First-principles data

| formula | theory | remark | result |
|---|---|---|---|
| orthorhombic CaH2(011)/cubic GaAs(110) | r²SCAN+rVV10 | - | ideal work of separation (W_sep) 1.04 J m⁻²; shortest film–substrate distance 1.67 Å; interface dipole -1.65 eV |
| trigonal Mg3Sb2(0001)/trigonal Sm2O2Se(01-11) | r²SCAN+rVV10 | - | ideal work of separation (W_sep) 0.851 J m⁻²; shortest film–substrate distance 1.98 Å; interface dipole 0.00205 eV |
| P63/m Si3N4(11-20) on P42/mnm SnO2(100) | r²SCAN+rVV10 | - | ideal work of separation (W_sep) 2.02 J m⁻²; shortest film–substrate distance 1.59 Å; interface dipole -0.00763 eV |
| monoclinic Cu6Sn5(001)/tetragonal HgCdTe2(100) [zincblende (110)] | r²SCAN+rVV10 | this method failed a lab check: work of separation | ideal work of separation (W_sep) 0.811 J m⁻² |
| V(110)/ZrC(001) | r²SCAN+rVV10 | - | separation work 3.77 J m⁻²; work of adhesion (capped at twice the metal surface energy) 3.77 J m⁻²; Young's contact angle 73.2 °; interfacial spacing d 1.37 Å |
| Fd-3m HfMo2(110) on P-6m2 MoP(10-11) | r²SCAN+rVV10 | - | ideal work of separation (W_sep) 4.66 J m⁻²; shortest film–substrate distance 2.31 Å; ΔΦ (HfMo2 relative to MoP) -0.547 eV |
| cubic Y2Ti2O7(100)/tetragonal NaMgAs(001) | r²SCAN+rVV10 | - | ideal work of separation (W_sep) 0.740 J m⁻²; shortest film–substrate distance 2.11 Å; interface dipole 0.933 eV |
| cubic ZnS(110)/rhombohedral KNdS2(10-14) | r²SCAN+rVV10 | - | ideal work of separation (W_sep) 0.426 J m⁻²; shortest film–substrate distance 2.36 Å; interface dipole 1.25 eV |